Computed values

Crystal & Space group & Method & Result \\
\hline
Fe3Pt & Pmmm & r2SCAN & Fe 3d orbital occupancy per atom 6.7; mean energy of the filled iron 3d states measured from the Fermi level -3.03 eV; Pt 5d orbital occupancy per atom 9.0; mean energy of the filled platinum 5d states measured from the Fermi level -4.12 eV \\
CuNi$_2$O$_8$P$_2$ & P$\bar{1}$ & r2SCAN+U & O 2p orbital occupancy per atom 5.1; O 2p-band center vs. VBM (occupied states) -3.26 eV \\
Ca$_2$Al(OH)$_6$Br·2H$_2$O & P$\bar{1}$ & r2SCAN+rVV10 & Al 3p orbital occupancy per atom 0.7; Al 3p-band center vs. VBM (occupied states) -3.86 eV; O 2p orbital occupancy per atom 5.1; O 2p-band center vs. VBM (occupied states) -2.40 eV; H 1s orbital occupancy per atom 0.3; H 1s-band center vs. VBM (occupied states) -5.71 eV \\
hafnium zinc nitride (Hf$_6$Zn$_6$N) & Fd$\bar{3}$m & r2SCAN & Hf 5d orbital occupancy per atom 3.3; mean energy of the filled hafnium 5d states measured from the Fermi level -1.90 eV; Zn 3d orbital occupancy per atom 9.9; mean energy of the filled zinc 3d states measured from the Fermi level -7.40 eV; N 2p orbital occupancy per atom 4.2; mean energy of the filled nitrogen 2p states measured from the Fermi level -5.02 eV \\
Ca$_2$Cl$_2$F$_5$Rb$_3$ & I4/mmm & r2SCAN & Rb 4p orbital occupancy per atom 6.0; Rb 4p-band center vs. VBM (occupied states) -8.17 eV; Cl 3p orbital occupancy per atom 5.8; Cl 3p-band center vs. VBM (occupied states) -0.43 eV; F 2p orbital occupancy per atom 5.8; F 2p-band center vs. VBM (occupied states) -2.10 eV \\
alpha-Na$_2$NpO$_4$ & - & r2SCAN+U & Np 6d orbital occupancy per atom 1.7; Np 6d-band center vs. VBM (occupied states) -3.47 eV; Np 5f orbital occupancy per atom 3.6; Np 5f-band center vs. VBM (occupied states) -1.58 eV; O 2p orbital occupancy per atom 4.6; O 2p-band center vs. VBM (occupied states) -2.37 eV \\
lanthanum rhodium platinum silicide (La$_2$RhPtSi$_4$) & Amm2 & r2SCAN & Pt 5d orbital occupancy per atom 8.9; mean energy of the filled platinum 5d states measured from the Fermi level -4.52 eV; Si 3p orbital occupancy per atom 2.8; mean energy of the filled silicon 3p states measured from the Fermi level -3.86 eV \\
magnesium sulfide (MgS$_2$) & Pa$\bar{3}$ & r2SCAN & S 3p orbital occupancy per atom 4.8; S 3p-band center vs. VBM (occupied states) -2.88 eV \\
K3Ca2VF9 & P-3m1 & r2SCAN+U & K 3p orbital occupancy per atom 6.0; K 3p-band center vs. VBM (occupied states) -15.23 eV; V 3d orbital occupancy per atom 3.4; V 3d-band center vs. VBM (occupied states) -0.82 eV; F 2p orbital occupancy per atom 5.8; F 2p-band center vs. VBM (occupied states) -6.16 eV \\
Ti-V-Au compound TiV$_2$Au & Ama2 & r2SCAN & Ti 3d orbital occupancy per atom 3.0; mean energy of the filled titanium 3d states measured from the Fermi level -1.60 eV; V 3d orbital occupancy per atom 4.0; mean energy of the filled vanadium 3d states measured from the Fermi level -1.35 eV; Au 5d orbital occupancy per atom 9.4; mean energy of the filled gold 5d states measured from the Fermi level -5.79 eV \\
C$_{20}$H$_{14}$SSe & P$\bar{1}$ & r2SCAN+rVV10 & C 2p orbital occupancy per atom 3.1; H 1s orbital occupancy per atom 0.7; H 1s-band center vs. VBM (occupied states) -5.68 eV; Se 4p orbital occupancy per atom 4.0; Se 4p-band center vs. VBM (occupied states) -2.10 eV; S 3p orbital occupancy per atom 4.3 \\
lanthanum palladium arsenide (La$_2$Pd$_6$As) & R$\bar{3}$m & r2SCAN & La 5d orbital occupancy per atom 2.0; mean energy of the filled lanthanum 5d states measured from the Fermi level -3.13 eV; La 4f orbital occupancy per atom 0.2; mean energy of the filled lanthanum 4f states measured from the Fermi level -2.65 eV; Pd 4d orbital occupancy per atom 9.3; mean energy of the filled palladium 4d states measured from the Fermi level -3.23 eV \\
strontium palladium indium phosphide (Sr$_2$Pd$_6$InP) & Pmmn & r2SCAN & P 3p orbital occupancy per atom 3.7; mean energy of the filled phosphorus 3p states measured from the Fermi level -4.56 eV \\
rubidium tin oxide (Rb$_2$SnO$_2$) & P$\bar{1}$ & r2SCAN & O 2p orbital occupancy per atom 5.2; O 2p-band center vs. VBM (occupied states) -2.42 eV \\
La-Au-Al compound LaAu$_8$Al$_4$ & I4/mmm & r2SCAN & Al 3p orbital occupancy per atom 2.5; mean energy of the filled aluminum 3p states measured from the Fermi level -4.27 eV \\
MgGaAlO4 & Imma & r2SCAN & O 2p orbital occupancy per atom 5.2; O 2p-band center vs. VBM (occupied states) -2.28 eV \\